Simulation summary

Within DFT-r2SCAN, Ru substituting for Ni at the Σ5 (310)[001] symmetric tilt grain boundary in CsCl-type NiAl (1.29 solute atoms per nm²) is found to have a shortest Ru-Al distance of 2.57 Å, a shortest Ru-Ni distance of 2.92 Å and an expansion normal to the boundary, relative to the clean one of 0.03 Å.
RuAl (ruthenium aluminide) [Pm-3m] (under equibiaxial tensile strain in the (100) plane, relaxed along the normal) was studied in DFT-r2SCAN (remark: run without spin, though a magnetic state lies lower at the highest stress; past the first instability in r2SCAN), where its shortest Ru-Al distance (among the unstrained crystal's neighbours, at the highest stress) equals 2.79 Å and its longest Ru-Al distance (among the unstrained crystal's neighbours, at the highest stress) equals 2.79 Å.